{"compound": "rh-In2O3(10-11) slab", "system": "6.9 Å slab", "method": "DFT-PBE", "mean distance to the nearest neighbour [Å]": 2.128, "distance between the film's outermost nuclei [Å]": 4.763, "shortest distance between two atoms [Å]": 2.079}